DFT results

Na4IrO5 (I4)
functional: DFT-r2SCAN
K$_0$: 50 GPa

Cs$_2$NH$_2$ (C2, no. 5), (100) surface plane
functional: r2SCAN+rVV10
remark: perhaps lowered by a distortion
surface formation energy: 0.1 J/m^2